Relaxed structures from a DFT study of these cases:
- an O vacancy with added H near the interface of orthorhombic Hf0.5Zr0.5O2(100) on amorphous SiO2
- an O vacancy near the interface of orthorhombic Hf0.5Zr0.5O2(100) on amorphous SiO2

They can include metastable forms and reference structures, such as a clean host or a free molecule. Learned potentials proposed many of the starting structures, and made any amorphous part.

A periodic cell (HHf25O173Si37Zr25, net moment 1 μB), relaxed in r2SCAN:
261
Lattice="11.3069 0 0 0.0483 11.343 0 0 0 25.8547" pbc="T T T"
O 9.679 7.939 0.027
O 11.188 10.245 0.026
O 2.918 5.955 0.113
O 6.749 1.157 0.162
O 4.951 7.639 0.22
O 9.285 1.924 0.305
O 5.164 4.153 0.315
O 0.362 6.763 0.314
O 7.268 8.82 0.279
O 2.446 10.897 0.366
Zr 2.419 1.813 0.964
Zr 9.119 4.084 0.959
Hf 1.097 4.957 0.963
Hf 3.557 9.267 1.045
Zr 11.298 8.584 1.187
Zr 4.676 5.806 1.268
Zr 6.829 10.695 1.268
Hf 5.952 2.741 1.397
Hf 8.236 7.37 1.421
Hf 10.479 0.613 1.469
O 4.255 1.589 1.776
O 10.955 3.613 1.813
O 8.79 10.756 1.782
O 6.587 6.224 1.894
O 1.868 8.425 1.874
O 7.687 3.313 2.444
O 5.329 10.071 2.395
O 0.948 1.067 2.475
O 2.05 3.385 2.457
O 3.203 5.572 2.623
O 8.891 5.603 2.604
O 9.925 7.917 2.57
O 4.168 7.907 2.655
O 11.043 10.226 2.684
O 6.491 0.997 2.757
O 0.699 6.094 2.934
O 5.275 4.041 2.987
O 7.501 8.664 2.98
O 3.016 10.711 3.029
O 9.792 1.613 3.127
Zr 4.591 0.495 3.626
Zr 0.27 2.85 3.631
Zr 2.435 7.315 3.616
Zr 7.061 5.113 3.664
Zr 9.273 9.691 3.73
Hf 7.954 1.802 4.043
Hf 3.431 4.077 4.013
Hf 10.308 6.293 4.023
Hf 5.659 8.58 3.961
Hf 1.262 10.868 3.993
O 3.507 1.984 4.462
O 10.332 4.231 4.518
O 5.824 6.527 4.481
O 1.246 8.778 4.492
O 8.103 11.096 4.546
O 0.514 1.273 5.043
O 5.074 10.329 5.032
O 7.296 3.55 5.071
O 2.761 5.807 5.114
O 9.574 8.085 5.067
O 1.687 3.551 5.245
O 8.473 5.823 5.232
O 6.188 1.29 5.348
O 3.945 8.079 5.261
O 10.725 10.376 5.278
O 4.691 4.248 5.718
O 0.192 6.513 5.723
O 6.964 8.806 5.681
O 2.486 11.077 5.718
O 9.172 2.012 5.77
Zr 2.314 1.799 6.298
Zr 9.111 4.081 6.314
Zr 4.58 6.343 6.29
Zr 0.081 8.623 6.28
Zr 6.858 10.884 6.303
Hf 10.376 0.629 6.622
Hf 8.128 7.424 6.6
Hf 3.66 9.674 6.62
Hf 5.86 2.878 6.675
Hf 1.371 5.13 6.667
O 6.435 6.227 7.114
O 1.936 8.552 7.129
O 4.142 1.735 7.195
O 10.957 3.973 7.171
O 8.688 10.834 7.181
O 0.833 1.129 7.615
O 7.626 3.434 7.734
O 3.149 5.656 7.702
O 9.896 7.956 7.652
O 5.407 10.234 7.673
O 11.045 10.217 7.834
O 8.787 5.69 7.853
O 4.286 7.98 7.869
O 6.531 1.159 7.998
O 1.997 3.393 7.957
O 7.516 8.565 8.334
O 9.769 1.756 8.434
O 5.237 3.953 8.434
O 0.756 6.267 8.351
O 3.067 10.815 8.383
Zr 6.942 5.229 8.928
Zr 2.51 7.437 8.891
Zr 9.221 9.746 8.898
Zr 4.746 0.646 8.984
Zr 0.177 2.892 8.97
Hf 10.214 6.434 9.191
Hf 1.222 10.837 9.156
Hf 5.703 8.714 9.302
Hf 7.933 1.939 9.366
Hf 3.424 4.047 9.368
O 5.691 6.617 9.691
O 1.211 8.776 9.653
O 10.309 4.369 9.83
O 3.526 1.976 10.006
O 8.287 11.289 9.979
O 0.625 1.222 10.132
O 9.611 8.167 10.245
O 2.724 5.834 10.274
O 5.153 10.471 10.279
O 7.297 3.717 10.43
O 8.409 5.997 10.408
O 10.715 10.392 10.368
O 3.892 8.217 10.552
O 6.189 1.469 10.656
O 1.601 3.555 10.658
O 7.029 8.969 10.947
O 11.312 6.56 11.033
O 4.661 4.313 11.069
O 2.259 10.849 11.133
O 9.168 2.225 11.154
Zr 2.173 1.567 11.543
Zr 9.041 4.301 11.507
Zr 4.451 6.42 11.468
Zr 0.148 8.684 11.458
Hf 10.007 0.433 11.671
Zr 6.752 10.977 11.705
Hf 8.247 7.586 11.846
Hf 1.228 5.28 11.88
Hf 5.901 3.061 12.136
O 6.389 6.417 12.163
O 1.844 8.242 12.299
Hf 3.366 9.529 12.319
O 10.858 4.014 12.538
O 0.264 1.503 12.635
O 8.483 11.13 12.605
O 3.006 5.824 12.862
O 9.893 8.225 12.898
O 11.01 10.359 12.941
O 3.475 0.995 12.986
O 8.78 5.841 12.997
O 5.179 10.402 13.114
O 6.09 1.287 13.17
O 7.445 3.841 13.249
O 4.615 7.777 13.197
O 1.871 3.291 13.317
Si 0.255 2.888 13.446
O 7.298 8.33 13.541
O 4.515 3.432 13.593
Si 6.111 7.283 13.579
Si 4.797 0.515 13.809
O 0.792 5.878 13.801
Si 10.35 9.33 14.021
Si 7.811 5.194 14.151
O 2.708 9.886 14.18
Si 3.151 3.522 14.417
Si 2.272 6.143 14.351
O 6.487 6.063 14.624
O 0.306 8.749 14.831
O 10.953 2.687 14.884
O 9.224 9.708 15.117
O 2.882 4.903 15.207
O 2.534 7.467 15.215
Si 1.877 8.955 15.19
O 4.753 0.67 15.436
O 2.851 2.355 15.507
O 8.708 5.03 15.479
O 0.359 0.334 15.994
Si 11.029 1.792 16.231
Si 4.104 1.84 16.387
O 9.467 7.445 16.414
O 5.062 3.164 16.502
Si 9.202 9.043 16.61
O 9.501 1.56 16.712
Si 9.412 5.854 16.695
O 1.794 9.584 16.703
O 10.818 5.112 17.025
Si 0.561 10.53 17.157
O 0.525 2.701 17.301
O 7.496 3.131 17.313
O 7.774 9.313 17.384
O 10.458 9.728 17.399
Si 6.028 3.654 17.702
O 3.706 1.427 17.91
Si 8.684 2.251 17.925
O 6.078 5.249 18.017
Si 11.084 3.905 18.091
O 8.631 5.652 18.076
O 0.844 0.013 18.512
O 9.733 3.217 18.704
Si 7.052 9.048 18.846
O 8.023 1.114 18.851
Si 7.293 5.924 18.892
O 5.533 2.891 19.037
O 7.257 7.494 19.152
O 5.445 9.201 19.183
O 0.68 4.42 19.297
Si 4.277 1.932 19.365
O 1.317 6.976 19.707
O 7.802 10.028 19.891
Si 0.322 11.003 19.984
Si 8.447 0.131 20.058
O 0.544 9.427 20.124
O 10.077 11.33 20.064
O 4.808 0.66 20.188
O 7.396 5.223 20.326
O 3.284 2.715 20.399
Si 1.124 5.509 20.37
O 3.092 8.823 20.463
Si 1.562 8.301 20.614
Si 4.706 8.89 20.62
O 2.536 5.123 21.013
O 0.991 0.5 21.146
O 4.991 4.531 21.146
O 5.229 7.527 21.331
O 8.028 0.801 21.45
Si 3.533 3.961 21.446
Si 6.523 4.712 21.569
O 0.097 5.614 21.622
O 5.105 10.017 21.72
Si 4.725 0.243 21.757
O 7.149 3.29 21.927
O 1.081 7.98 22.134
O 3.272 0.468 22.362
Si 7.22 1.781 22.42
Si 1.701 0.689 22.568
O 5.76 1.119 22.639
O 6.503 5.788 22.786
Si 0.437 6.649 22.832
Si 5.478 7.049 22.865
O 3.422 3.67 23.046
O 1.409 2.164 23.173
O 4.091 6.7 23.604
O 10.397 6.78 23.704
O 1.237 10.942 23.667
O 8.042 1.924 23.798
O 1.612 6.186 23.831
O 6.197 8.217 23.752
Si 2.544 2.853 24.149
Si 2.832 6.916 24.636
O 3.329 1.719 24.975
H 8.594 11.137 25.031
Si 8.175 1.22 25.209
O 2.661 8.441 25.157
Si 10.192 6.404 25.283
Si 5.901 8.665 25.258
Si 1.135 11.085 25.26
O 1.907 3.568 25.515
O 10.706 4.777 25.521
O 5.232 10.099 25.623
O 0.583 1.208 25.793
O 8.618 5.843 25.809

A periodic cell (HHf25O173Si37Zr25, charge +1), relaxed in r2SCAN:
261
Lattice="11.3069 0 0 0.0483 11.343 0 0 0 25.8547" pbc="T T T"
O 6.74 1.02 0.04
O 9.717 7.969 0.005
O 2.918 5.942 0.101
O 11.257 10.162 0.051
O 0.401 6.769 0.239
O 4.988 7.622 0.218
O 7.291 8.849 0.214
O 5.079 4.138 0.291
O 2.479 10.904 0.354
Hf 1.119 4.973 0.94
Zr 2.414 1.793 0.959
Zr 9.1 4.239 0.981
Hf 3.587 9.252 1.016
Zr 11.32 8.513 1.228
Zr 6.822 10.682 1.238
Hf 5.96 2.749 1.312
Zr 4.671 5.795 1.271
Hf 10.468 0.471 1.442
Hf 8.221 7.422 1.382
O 8.784 10.698 1.728
O 4.263 1.642 1.754
O 10.89 3.651 1.755
O 6.61 6.198 1.844
O 1.901 8.442 1.86
O 0.911 1.045 2.427
O 7.674 3.34 2.403
O 1.989 3.379 2.433
O 5.304 10.085 2.369
O 3.154 5.559 2.592
O 8.887 5.629 2.572
O 4.179 7.887 2.635
O 9.883 7.922 2.566
O 6.499 1.015 2.678
O 11.021 10.211 2.686
O 5.261 4.055 2.926
O 0.664 6.157 2.869
O 7.462 8.68 2.941
O 9.726 1.617 2.959
O 3.012 10.76 3.022
Zr 4.602 0.517 3.604
Zr 0.233 2.833 3.585
Zr 2.44 7.322 3.609
Zr 7.036 5.127 3.651
Zr 9.24 9.678 3.742
Hf 7.931 1.817 4.001
Hf 3.411 4.072 3.994
Hf 10.302 6.303 4.021
Hf 5.639 8.597 3.951
Hf 1.264 10.867 3.984
O 3.49 1.989 4.431
O 5.81 6.537 4.449
O 10.323 4.234 4.466
O 1.234 8.781 4.467
O 8.082 11.113 4.501
O 0.482 1.274 4.99
O 7.279 3.554 5.034
O 5.052 10.344 5.013
O 2.747 5.805 5.088
O 9.559 8.082 5.057
O 1.662 3.55 5.21
O 8.465 5.822 5.207
O 3.927 8.084 5.24
O 6.169 1.3 5.294
O 10.704 10.372 5.266
O 6.965 8.819 5.646
O 9.176 2.014 5.696
O 4.679 4.253 5.676
O 0.188 6.516 5.694
O 2.454 11.08 5.709
Zr 2.292 1.804 6.279
Zr 9.092 4.079 6.294
Zr 4.559 6.346 6.28
Zr 0.067 8.629 6.278
Zr 6.837 10.897 6.285
Hf 10.351 0.63 6.606
Hf 8.108 7.426 6.595
Hf 3.64 9.681 6.613
Hf 5.838 2.881 6.653
Hf 1.355 5.127 6.654
O 10.935 3.976 7.141
O 6.418 6.228 7.086
O 1.918 8.559 7.112
O 4.121 1.738 7.163
O 8.667 10.836 7.152
O 0.811 1.133 7.583
O 9.883 7.954 7.635
O 5.395 10.235 7.65
O 7.61 3.433 7.698
O 3.133 5.658 7.677
O 8.768 5.691 7.837
O 4.267 7.982 7.849
O 11.023 10.223 7.825
O 1.974 3.397 7.937
O 6.511 1.165 7.96
O 0.737 6.267 8.328
O 7.499 8.562 8.309
O 9.745 1.764 8.393
O 5.218 3.952 8.404
O 3.05 10.818 8.365
Zr 6.926 5.226 8.916
Zr 2.492 7.435 8.884
Zr 9.201 9.745 8.891
Zr 4.731 0.649 8.97
Zr 0.158 2.89 8.956
Hf 10.198 6.43 9.184
Hf 1.206 10.833 9.151
Hf 5.688 8.711 9.291
Hf 7.915 1.935 9.351
Hf 3.408 4.04 9.362
O 1.192 8.775 9.641
O 5.679 6.614 9.669
O 10.299 4.366 9.817
O 8.261 11.286 9.947
O 3.505 1.973 9.983
O 0.606 1.224 10.11
O 9.593 8.167 10.231
O 2.705 5.83 10.254
O 5.134 10.47 10.254
O 7.285 3.714 10.407
O 8.397 5.99 10.4
O 10.696 10.393 10.364
O 3.877 8.212 10.532
O 6.169 1.468 10.627
O 1.591 3.549 10.655
O 7.014 8.964 10.925
O 4.649 4.31 11.044
O 11.295 6.557 11.022
O 9.154 2.219 11.129
O 2.242 10.852 11.122
Zr 2.155 1.567 11.54
Zr 9.024 4.296 11.503
Zr 4.432 6.416 11.455
Zr 0.126 8.682 11.458
Hf 9.995 0.43 11.674
Zr 6.729 10.975 11.687
Hf 8.229 7.58 11.842
Hf 1.203 5.272 11.88
Hf 5.886 3.064 12.13
O 6.37 6.407 12.149
O 1.826 8.241 12.284
Hf 3.349 9.525 12.312
O 10.837 4.002 12.543
O 0.253 1.499 12.624
O 8.458 11.129 12.584
O 2.985 5.821 12.844
O 9.877 8.216 12.895
O 10.975 10.353 12.948
O 3.462 1.008 12.978
O 8.767 5.835 12.998
O 6.075 1.288 13.145
O 5.161 10.406 13.096
O 7.436 3.837 13.237
O 4.599 7.772 13.18
O 1.841 3.283 13.345
Si 0.224 2.873 13.462
O 7.275 8.327 13.521
O 4.501 3.446 13.576
Si 6.094 7.273 13.568
Si 4.785 0.519 13.799
O 0.779 5.88 13.795
Si 10.329 9.314 14.033
Si 7.803 5.184 14.158
O 2.692 9.892 14.163
Si 2.261 6.149 14.341
Si 3.144 3.531 14.416
O 6.477 6.059 14.616
O 0.301 8.746 14.827
O 10.868 2.634 14.875
O 9.205 9.657 15.146
O 2.881 4.918 15.197
O 2.531 7.475 15.197
Si 1.871 8.961 15.184
O 4.764 0.678 15.423
O 2.888 2.379 15.522
O 8.684 5.003 15.497
O 0.321 0.308 15.969
Si 10.996 1.764 16.242
Si 4.137 1.846 16.395
O 9.489 7.394 16.424
O 5.131 3.14 16.558
Si 9.224 8.986 16.641
Si 9.411 5.808 16.719
O 1.801 9.596 16.693
O 9.51 1.518 16.84
O 10.827 5.081 17.035
Si 0.553 10.523 17.145
O 0.552 2.685 17.253
O 10.479 9.687 17.408
O 7.549 3.098 17.465
O 7.831 9.222 17.484
Si 6.063 3.604 17.803
O 3.692 1.409 17.899
Si 8.752 2.239 18.078
Si 11.163 3.884 18.091
O 8.645 5.617 18.111
O 6.105 5.193 18.171
O 0.797 0.044 18.49
O 9.842 3.215 18.784
Si 7.355 5.854 19.015
Si 7.14 8.973 18.956
O 8.12 1.16 19.098
O 5.538 2.787 19.093
O 0.839 4.385 19.245
O 5.523 9.109 19.219
O 7.368 7.426 19.338
Si 4.252 1.856 19.373
O 1.425 6.935 19.67
O 0.64 9.382 20.013
O 7.823 10.022 19.993
Si 0.374 10.955 19.973
Si 8.516 0.091 20.241
O 4.712 0.533 20.161
O 10.135 11.224 20.212
Si 1.285 5.464 20.329
O 3.292 2.647 20.436
O 7.494 5.065 20.415
O 3.157 8.795 20.479
Si 1.63 8.267 20.567
Si 4.766 8.825 20.643
O 2.733 5.121 20.935
O 1.101 0.422 21.118
O 5.148 4.263 21.302
O 5.257 7.443 21.343
Si 3.607 3.89 21.463
O 0.252 5.541 21.588
Si 4.728 0.17 21.741
O 8.175 0.714 21.706
Si 6.662 4.584 21.705
O 5.17 9.957 21.743
O 1.096 7.968 22.076
O 7.384 3.24 22.25
O 3.316 0.384 22.444
O 5.756 1.128 22.548
Si 1.74 0.612 22.569
Si 7.272 1.676 22.631
O 6.573 5.745 22.836
Si 0.49 6.626 22.777
Si 5.526 6.986 22.874
O 3.351 3.667 23.055
O 1.396 2.079 23.176
O 4.146 6.635 23.625
O 10.433 6.764 23.635
O 6.224 8.187 23.732
O 1.234 10.87 23.658
O 1.651 6.19 23.8
Si 2.504 2.824 24.143
Si 2.869 6.898 24.615
H 10.126 1.439 24.89
Si 7.816 1.785 24.926
O 3.322 1.722 24.981
O 2.719 8.428 25.129
Si 10.212 6.451 25.224
Si 5.907 8.65 25.223
Si 1.166 11.024 25.25
O 9.344 1.235 25.438
O 1.845 3.535 25.503
O 10.675 4.808 25.51
O 7.717 3.245 25.631
O 5.222 10.074 25.593
O 0.55 1.153 25.746
O 8.629 5.928 25.773

A periodic cell (HHf25O173Si37Zr25, charge +1), relaxed in r2SCAN:
261
Lattice="11.3069 0 0 0.0483 11.343 0 0 0 25.8547" pbc="T T T"
O 0.24 1.415 0.034
O 0.507 6.839 0.148
O 0.216 9.972 0.126
O 5.136 4.295 0.245
O 4.784 7.871 0.213
O 9.775 7.965 0.151
O 7.247 8.864 0.309
O 2.602 10.814 0.253
Zr 2.32 1.689 0.913
Zr 9.199 4.208 0.924
Hf 1.186 5.043 0.917
Zr 6.974 10.945 1.042
Zr 4.619 5.951 1.204
Hf 10.381 0.232 1.289
Hf 5.769 2.82 1.331
Hf 8.22 7.427 1.429
Hf 3.814 9.527 1.378
Zr 0.114 8.332 1.457
O 4.176 1.628 1.804
O 6.539 6.265 1.798
O 2.097 8.502 1.818
O 10.972 3.899 1.851
O 8.714 10.477 1.936
O 7.594 3.394 2.208
O 0.906 0.906 2.352
O 3.04 5.549 2.449
O 5.54 10.126 2.407
O 1.995 3.271 2.453
O 6.527 1.076 2.617
O 8.841 5.63 2.604
O 4.288 7.873 2.719
O 9.862 7.881 2.674
O 11.004 10.134 2.716
O 9.722 1.623 2.768
O 0.653 6.423 2.79
O 5.198 4.113 2.938
O 3.126 10.709 3.015
O 7.528 8.427 3.152
Zr 0.218 2.767 3.511
Zr 7.03 5.138 3.59
Zr 2.495 7.34 3.628
Zr 4.722 0.549 3.657
Zr 9.21 9.622 3.817
Hf 7.994 1.817 3.919
Hf 3.375 4.049 3.945
Hf 10.275 6.284 4.037
Hf 5.737 8.576 4.029
Hf 1.266 10.844 3.953
O 3.535 1.975 4.442
O 1.282 8.774 4.445
O 10.372 4.208 4.455
O 5.838 6.512 4.505
O 8.096 11.148 4.519
O 0.499 1.228 4.942
O 7.322 3.536 4.931
O 2.776 5.777 5.019
O 5.085 10.344 5.044
O 9.596 8.029 5.14
O 1.669 3.515 5.205
O 8.485 5.792 5.231
O 6.171 1.311 5.25
O 3.953 8.066 5.281
O 10.748 10.335 5.275
O 9.223 1.997 5.632
O 4.675 4.229 5.664
O 0.244 6.498 5.666
O 7.021 8.847 5.723
O 2.482 11.059 5.676
Zr 2.314 1.776 6.259
Zr 9.11 4.049 6.268
Zr 4.586 6.312 6.282
Zr 0.092 8.599 6.294
Zr 6.861 10.924 6.306
Hf 10.367 0.607 6.593
Hf 5.833 2.881 6.627
Hf 1.365 5.095 6.636
Hf 8.141 7.397 6.631
Hf 3.666 9.673 6.624
O 10.947 3.97 7.137
O 6.431 6.22 7.107
O 1.939 8.555 7.119
O 4.144 1.718 7.156
O 8.694 10.824 7.161
O 0.82 1.117 7.553
O 7.612 3.423 7.652
O 3.132 5.643 7.652
O 9.919 7.935 7.67
O 5.422 10.224 7.668
O 11.04 10.206 7.831
O 6.536 1.152 7.941
O 1.991 3.373 7.933
O 8.786 5.671 7.856
O 4.282 7.97 7.871
O 0.75 6.246 8.319
O 7.531 8.533 8.348
O 9.753 1.763 8.365
O 5.228 3.94 8.392
O 3.066 10.819 8.359
Zr 0.174 2.877 8.945
Zr 6.942 5.209 8.918
Zr 2.505 7.415 8.883
Zr 9.225 9.724 8.905
Zr 4.756 0.636 8.97
Hf 1.225 10.809 9.149
Hf 10.22 6.411 9.2
Hf 7.936 1.919 9.343
Hf 5.705 8.694 9.301
Hf 3.42 4.019 9.357
O 1.208 8.755 9.648
O 5.699 6.596 9.679
O 10.318 4.346 9.823
O 3.526 1.958 9.981
O 8.284 11.276 9.951
O 0.631 1.208 10.086
O 2.726 5.81 10.248
O 9.609 8.152 10.255
O 5.146 10.458 10.26
O 7.306 3.692 10.394
O 8.414 5.972 10.416
O 10.716 10.379 10.374
O 3.891 8.196 10.544
O 6.186 1.453 10.616
O 1.608 3.531 10.648
O 7.023 8.953 10.949
O 4.666 4.293 11.039
O 11.32 6.542 11.026
O 9.171 2.201 11.123
O 2.253 10.831 11.122
Zr 2.171 1.545 11.529
Zr 9.037 4.279 11.51
Zr 4.448 6.402 11.456
Zr 0.139 8.668 11.471
Hf 9.998 0.41 11.68
Zr 6.736 10.96 11.691
Hf 1.224 5.253 11.88
Hf 8.242 7.563 11.859
Hf 5.897 3.05 12.126
O 6.381 6.396 12.157
O 1.838 8.23 12.3
Hf 3.36 9.509 12.33
O 10.853 3.988 12.536
O 0.27 1.482 12.606
O 8.463 11.117 12.593
O 3 5.81 12.844
O 9.893 8.195 12.911
O 3.47 0.985 12.976
O 8.775 5.813 13.017
O 10.978 10.338 12.963
O 6.081 1.274 13.138
O 5.175 10.391 13.107
O 7.441 3.821 13.238
O 4.607 7.761 13.185
O 1.857 3.271 13.332
Si 0.243 2.855 13.446
O 7.288 8.304 13.541
O 4.512 3.427 13.572
Si 6.099 7.258 13.577
Si 4.794 0.507 13.801
O 0.793 5.864 13.792
Si 10.338 9.295 14.05
Si 7.8 5.167 14.17
O 2.703 9.877 14.183
Si 2.272 6.139 14.342
Si 3.154 3.518 14.411
O 6.466 6.035 14.618
O 0.31 8.731 14.846
O 10.886 2.612 14.855
O 2.893 4.903 15.193
O 2.537 7.46 15.209
Si 1.879 8.949 15.206
O 9.212 9.632 15.161
O 4.775 0.676 15.424
O 2.886 2.362 15.512
O 8.655 4.998 15.527
O 0.329 0.288 15.981
Si 10.996 1.745 16.224
Si 4.132 1.836 16.395
O 9.465 7.38 16.478
O 5.108 3.142 16.573
Si 9.221 8.979 16.665
O 1.804 9.585 16.717
O 9.494 1.512 16.78
Si 9.376 5.792 16.762
O 10.793 5.057 17.048
O 0.538 2.667 17.243
Si 0.557 10.518 17.172
O 7.529 3.083 17.446
O 10.481 9.681 17.425
O 7.826 9.236 17.496
Si 6.052 3.588 17.816
O 3.685 1.388 17.894
Si 8.728 2.199 18.031
Si 11.13 3.848 18.087
O 6.094 5.168 18.213
O 8.629 5.582 18.167
O 0.793 0.056 18.513
O 9.815 3.156 18.769
O 8.095 1.086 19.005
Si 7.124 8.974 18.961
O 5.536 2.754 19.101
Si 7.333 5.839 19.066
O 0.797 4.352 19.247
O 5.505 9.134 19.215
O 7.338 7.422 19.324
Si 4.231 1.847 19.369
O 1.373 6.922 19.643
O 0.638 9.391 19.995
O 7.809 10 20.016
Si 0.355 10.964 19.995
Si 8.489 0.087 20.212
O 4.66 0.535 20.187
O 10.112 11.223 20.204
Si 1.201 5.459 20.315
O 3.25 2.667 20.389
O 7.444 5.099 20.499
Si 1.599 8.25 20.541
O 3.14 8.738 20.472
Si 4.747 8.838 20.634
O 2.628 5.115 20.971
O 1.049 0.402 21.189
O 5.08 4.301 21.284
O 5.316 7.488 21.336
Si 3.548 3.893 21.436
O 0.11 5.566 21.526
O 8.127 0.779 21.625
Si 4.692 0.185 21.77
Si 6.58 4.596 21.769
O 5.09 9.96 21.762
O 1.032 7.962 22.044
O 7.272 3.251 22.344
O 3.283 0.429 22.477
Si 1.699 0.558 22.645
O 5.742 1.096 22.58
Si 7.262 1.657 22.669
Si 0.382 6.628 22.724
O 6.436 5.756 22.91
Si 5.489 7.074 22.89
O 3.297 3.622 23.023
O 1.329 2.004 23.313
O 4.023 6.89 23.542
O 10.381 6.84 23.649
O 1.578 6.124 23.684
O 1.256 10.754 23.681
O 6.203 8.23 23.802
Si 2.508 2.806 24.161
Si 2.701 6.982 24.471
O 2.292 8.567 24.779
Si 7.964 1.578 24.92
H 0.065 1.695 24.981
O 3.335 1.719 25.003
Si 1.588 10.031 25.076
Si 10.237 6.501 25.249
Si 5.886 8.765 25.276
O 8.66 2.948 25.36
O 1.886 3.554 25.521
O 10.768 4.894 25.508
O 5.322 10.258 25.618
O 8.772 0.351 25.659
O 6.562 1.438 25.835
O 8.657 5.93 25.789
O 2.915 6.102 25.823
